Calculated properties

1. SiC [P3m1]: DFT-r2SCAN (remark: doubtful: it includes the strain energy of another functional's geometry) E − E(P63mc) 0.93 meV per atom